DFT results

Compound; Symmetry; System; Functional; Remark; Result
ferroelectric orthorhombic HfO2; -; C on the O site, charge -1, spin 1/2, on the O site with 4 Hf at a mean 2.18 Å, about C1 symmetry, nucleus: Hf with 6 O at 2.05 to 2.26 Å and 1 C at 2.13 Å, 2.13 Å from the atom with the most spin; HSE06 hybrid DFT; the electron may be partly the host's own; "net spin within the atom's Voronoi cell 0.004 electrons; spin-up minus spin-down p occupation in the atom's PAW sphere 0.001 electrons"
diamond cubic Si; Fd-3m; Ge on Si's site next to interstitial N, charge 0, spin 1/2, about Cs symmetry, nucleus: Si with 4 Si at 2.33 to 2.36 Å, 3.73 Å from the atom with the most spin, mean of 2 alike; PBEsol on HSE06 geometries; -; net spin within the atom's Voronoi cell 0.028 electrons
4H-SiC; P63mc; F on C's site next to N on C's site, 4H polytype, charge +1, spin 1/2, on the hexagonal site of C and the quasi-cubic site of C, about C1 symmetry, nucleus: C with 4 Si at 1.86 to 1.90 Å, 1.86 Å from the atom with the most spin; r2SCAN on HSE06 geometries; this charge is never the stable one; net spin within the atom's Voronoi cell 0.053 electrons
monoclinic ZrO2; P21/c; Cl on O's site, charge 0, spin 1/2, on the O site with 3 Zr at a mean 2.09 Å, about C1 symmetry, nucleus: Zr with 6 O at 2.10 to 2.27 Å and 1 Cl at 2.44 Å, with the most spin; DD-PBE0 on HSE06 geometries; -; net spin within the atom's Voronoi cell 0.380 electrons
α-quartz SiO2; P3221; N on O's site, charge +1, spin 1, about C1 symmetry, nucleus: Si with 3 O at 1.58 to 1.59 Å and 1 N at 1.80 Å, 1.8 Å from the atom with the most spin; PBEsol on HSE06 geometries; HSE06, which gave the structure, may spread the hole too far; net spin within the atom's Voronoi cell -0.003 electrons
beta-Si3N4; P6_3/m, no. 176; pair made of the N vacancy and P on the Si site, charge -1, spin 1/2, on the N site with 3 Si at a mean 1.74 Å, about C1 symmetry, nucleus: P with 3 N at 1.74 to 1.78 Å, part of the defect and with the most spin; r2SCAN on HSE06 geometries; this charge is never the stable one; net spin within the atom's Voronoi cell 0.218 electrons
zinc blende Si0.5Ge0.5; F-43m, no. 216; silicon–germanium divacancy, an ordered alloy, charge -2, spin 1, about Cs symmetry, nucleus: Si with 4 Ge at 2.40 to 2.44 Å, 4.33 Å from the atom with the most spin, mean of 4 alike; PBEsol on HSE06 geometries; not a gapped ground state in this method; net spin within the atom's Voronoi cell 0.053 electrons
GaN; -; Co interstitial, charge +2, spin 3/2, about C3v symmetry, nucleus: Co with 3 N at 2.04 Å and 6 Ga at 2.32 to 2.58 Å, part of the defect and with the most spin; DD-PBE0 on HSE06 geometries; -; net spin within the atom's Voronoi cell 2.466 electrons